Simulation summary

ordered NbW₀.₇₅Mo₀.₂₅ (Pm, No. 6), -4.5% (001) biaxial strain, out-of-plane dimension fixed by PBEsol → density of electronic states g(E) within roughly 0.2 eV on either side of the Fermi level 0.524 states/eV per atom
YIn₂N₃ (P3̄m1, No. 164) by PBEsol → ΔE_f -0.75 eV/atom
Sn₂Ge₂Se₃Te (P4/mmm, No. 123) by PET-OMAD-S (machine-learned potential) → B_0 47 GPa
CdIn₂S₄ (Fd3̄m, No. 227) by SCAN → hole effective mass (harmonic mean over directions) 0.960 m_e [experiment: hole mass 0.3 m_e]